Computed values

According to r2SCAN+rVV10, Me2Al(OiPr) on bare Pd(111) (non-dissociative adsorption, θ = 0.95 nm⁻²) (remark: partly dissociated, with a bond stretched by over 18%) has a d_min(Al_ads-Pd_surf) of 2.42 Å, a d_min(O_ads-Pd_surf) of 2.22 Å, a d_min(C_ads-Pd_surf) of 2.11 Å, a largest adsorption-induced change in Al-C bond length of 0.411 Å, a largest adsorption-induced change in Al-O bond length of 0.063 Å and a largest adsorption-induced change in C-H bond length of 0.014 Å.